First-principles data

crystal; case; functional; remark; result
C₂H₆ on H-terminated Si₀.₅Ge₀.₅(100)-(2×1), with one H per dimer atom; non-dissociative adsorption, θ = 0.82 nm⁻²; rev-vdW-DF2//r2SCAN+rVV10; "not checked against measurements; one random arrangement of the alloy"; adsorption energy (negative if bound) -0.19 eV
NEt3 adsorbed on amorphous SiO2 with 4.1 F per nm²; non-dissociative adsorption, θ = 0.69 nm⁻²; HSE06-D3//r2SCAN+rVV10; "not checked against measurements; one small patch, and a learned potential made the glass; the surface is metastable, as it has a lower form"; adsorption energy (negative if bound) -0.65 eV
Al(CH₃)I₂/Mo(111); -; r2SCAN+rVV10//rev-vdW-DF2; the same calculation in rev-vdW-DF2 missed its lab check; "adsorption energy E_ads (negative = bound) -4.52 eV; formation energy w.r.t. Al(s) + CH₄(g) + HI(g) + H₂(g) -5.85 eV"
F₂ on the fluorinated (001) surface of monoclinic HfO₂ carrying 7.6 bridging F atoms per nm²; non-dissociative adsorption, θ = 0.95 nm⁻²; HSE06-D3//r2SCAN+rVV10; "not checked against measurements; one of several forms of this termination; the surface is metastable, as it has a lower form; at best metastable, as a reacted form is lower in r2SCAN+rVV10"; adsorption energy (negative if bound) -0.12 eV
CF adsorbed on bare Co(0001); coverage 1.19 per nm², intact; vdW-DF2; the same calculation in r2SCAN+rVV10 missed its lab check; adsorption energy (negative if bound) -3.88 eV
C₂H₅ on the bare copper (111) surface; non-dissociative adsorption, θ = 1.14 nm⁻²; RPBE; the same calculation in r2SCAN+rVV10 missed its lab check; adsorption energy (negative if bound) -0.73 eV
EtOH adsorbed on Si(111), with one CH3 on each top Si atom; non-dissociative adsorption, θ = 0.87 nm⁻²; RPBE-D3//r2SCAN+rVV10; not checked against measurements; adsorption energy (negative if bound) -0.22 eV
O₃(ad) on a Ru(0001) slab preloaded with 1.9 C5H4Et groups per nm²; simulation cell of 1.59 nm² in the surface plane; optB88-vdW//rev-vdW-DF2; "the same calculation in rev-vdW-DF2 missed its lab check on clean surfaces; includes a transfer of charge that depends on the cell, and is probably overstated; an adsorbed state may be short-lived; only a state on top of the layer, and a chemisorbed one may have been missed; it may split as it lands"; adsorption energy E_ads (negative = bound) -1.21 eV